r²SCAN+rVV10 gives Ta₉S₁₆ in P6₃mc a magnetic moment per atom of 0.0 μB/atom. DFT-r2SCAN gives Ga₃F₈ in C2/c a magnetic moment per atom of 0.0 μB/atom. DFT-r2SCAN predicts that GaCuBaNa₂Si₃ in Pmn2₁ has a magnetic moment per atom of 0.0 μB/atom. DFT-r2SCAN predicts that KNaGa2Ti4O12 in P21/m has a bulk modulus B0 of 75 GPa. DFT-r2SCAN gives Y₃Sb₅O₁₂ in I4̄3m a V/N of 16 A^3/atom. DFT-r2SCAN predicts that scheelite HfGeO₄ has a self-trapping energy EST of a hole of 0.50 eV and a depth of the in-gap state of the self-trapped hole of 1.61 eV. DFT-PBEsol predicts that the (001) facet of Al₇Ti₃ in C2/m has a work function of 4.5 eV. the study of a defect (r²SCAN+rVV10, against HSE06's band edges, with one trapped carrier's self-interaction removed) gives a substitutional Sn impurity at the Sb site (Sn_Sb) in SbBr₃ in R3̄ a ΔEf of the defect at midgap under optimal growth conditions for its formation of 0.23 eV. r²SCAN+rVV10 predicts that Ga₂In₂LiAs₃Se₂ in I4̄m2 has a V/N of 25 A^3/atom. DFT-r2SCAN predicts that TiZnN₂ in Pmc2₁ has a magnetic moment per atom of 0.0 μB/atom. DFT-r2SCAN predicts that InBiO₄ in P2/c has a ΔHf of -1.3 eV per atom. r²SCAN+U predicts that elpasolite CrNaK₂F₆ has a crystal density of 3.17 g/cm^3 and an energy above the convex hull of competing phases of -43 meV per atom.